Task: estimate the DSH result for ordered Mg0.25Cd0.25Zn0.5Se (R3m, No. 160) (using the MgCdZn2S4 cell parameters).
Answer: computed band gap 3.1 eV

Q: What does vdW-DF2 give for 1T-tungsten(IV) sulfide?
A: The computed band gap is 0.0 eV.
Experiment gives WS2 (2H, P63/mmc) a band gap of 1.35 eV (single crystal, 300 K, indirect, optical absorption).

Q: What does HSE06 hybrid DFT give for Fe3Pt (R-3m, No. 166)?
A: The computed band gap is 0.0 eV.

Q: What does HSE06 hybrid DFT give for AgCdVSO3 (P1) (on the lattice of AgZnVSO3)?
A: The computed band gap is 2.8 eV.